epitaxial Fe strained to the in-plane lattice of Ru(0001), 1 monolayer
functional: r²SCAN+rVV10
Φ: 4.67 eV
shortest distance between the first layer and substrate Ru atoms: 2.52 angstrom
QTAIM (Bader) charge per atom of the first layer: 0.17 e
unsigned Hirshfeld spin moment per atom in the outermost layer: 3.04 Bohr magnetons
surface-layer d-band centre with respect to the Fermi level: -1.33 eV

an adlayer of atomic F on Mo/N-terminated β-Mo2N(001), 1.08 nm² cell
functional: rev-vdW-DF2
remark: the surface itself rearranges; at best metastable in rev-vdW-DF2; may be far too high, as forms that rebuild the surface were set aside
work function at a coverage of 20.4 per nm²: 7.35 eV
average Bader charge per adsorbate at a coverage of 20.4 nm⁻²: -0.59 e

CH adlayer on Si-terminated Mo5Si3(110), 1.01 nm² cell
functional: rev-vdW-DF2
work function at a coverage of 8.0 per nm²: 4.21 eV
average Bader charge per adsorbate at a coverage of 8.0 nm⁻²: -1.49 e

Ru (ruthenium) in No. 194, free-standing [10-10] NW (diameter 0.86 nm), 20 atoms per repeat
functional: r²SCAN
remark: this method missed its lab check on elements' work functions; magnetic here, unlike the bulk, perhaps spuriously
work function Φ: 4.27 eV

clean Cu(111), full inhibitor layer of hexanethiol (bound by HexSH → C6H13S* + ½ H2), 1.48 nm² cell, 6.1 molecules per nm²
functional: r²SCAN+rVV10
Φ: 2.95 eV

WSi2 (tungsten disilicide) in No. 139, freestanding 1.82-nm-thick (110)-oriented thin film, 8 atomic layers
functional: r²SCAN
remark: this method missed its lab check on elements' work functions
work function Φ: 4.19 eV

an adlayer of atomic H on Co(0001), 0.85 nm² cell
functional: rev-vdW-DF2
work function at a coverage of 23.5 per nm²: 5.09 eV
average Bader charge per adsorbate at a coverage of 23.5 nm⁻²: -0.25 e

WC in P-6m2, free-standing 1.26 nm thick (10-10) film, 10 atomic layers, unlike faces with the top one C-terminated
functional: RPBE on rescaled r²SCAN geometries
remark: this method missed its lab check on elements' work functions
work function Φ averaged over both faces: 5.19 eV

adlayer of Cp on Ni-terminated δ-Ni2Si(100) (axes b < a < c), 1.05 nm² cell
functional: rev-vdW-DF2
remark: at best metastable in rev-vdW-DF2; a forced packing, past saturation
work function at a coverage of 4.8 per nm²: 4.52 eV
average Bader charge per adsorbate at a coverage of 4.8 nm⁻²: -0.31 e

an adlayer of SiF on Rh(211), 1.07 nm² cell
functional: rev-vdW-DF2
work function at a coverage of 7.5 per nm²: 6.35 eV
average Bader charge per adsorbate at a coverage of 7.5 nm⁻²: 0.68 e
work function at a coverage of 9.4 per nm²: 6.36 eV
average Bader charge per adsorbate at a coverage of 9.4 nm⁻²: 0.69 e
work function at a coverage of 11.2 per nm²: 6.45 eV
average Bader charge per adsorbate at a coverage of 11.2 nm⁻²: 0.69 e

Os (osmium) in No. 194, freestanding 1.73-nm-thick (0001)-oriented thin film, 8 atomic layers
functional: RPBE on rescaled r²SCAN geometries
remark: this method missed its lab check on elements' work functions
work function Φ: 5.13 eV

Mo (molybdenum) in No. 229, freestanding 3-nm-thick (111)-oriented thin film, 33 atomic layers
functional: RPBE on rescaled r²SCAN geometries
remark: this method missed its lab check on elements' work functions
work function Φ: 3.85 eV